Calculated properties

r2SCAN+rVV10 run on Cs4RbI5 (space group Immm) finished: electron band mass = 0.36 m_e
r²SCAN run on Ba3Eu2Si2N6 (space group C2/c) finished: electron band mass = 1.60 m_e
r2SCAN+rVV10 run on Rb5PuO4 (space group P-1) finished: electron band mass = 0.45 m_e
r2SCAN+rVV10 run on C24H34O6 (space group C2) finished: electron band mass = 5.60 m_e
r²SCAN run on GdTbO2Se (space group P3m1) finished: electron band mass = 0.88 m_e
r²SCAN run on SrMgP2O7 (space group P21/c) finished: electron band mass = 0.50 m_e
r2SCAN+rVV10 run on β-glycine (C2H5O2N) (space group P21) finished: electron band mass = 3.80 m_e
r2SCAN+U+rVV10 run on C4H14N2O10Te2V2 (space group P-1) finished: electron band mass = 5.50 m_e
r²SCAN run on K3Ba2TcO6 (space group C2/m) finished: electron band mass = 12.00 m_e
r2SCAN+rVV10 run on HgTl2Te (space group R-3m) finished: electron band mass = 0.14 m_e
r²SCAN run on La17Al4Si9N33 (space group F-43m) finished: electron band mass = 1.50 m_e
r2SCAN+rVV10 run on Na(H2)(SH) (space group Pmc21) finished: electron band mass = 0.66 m_e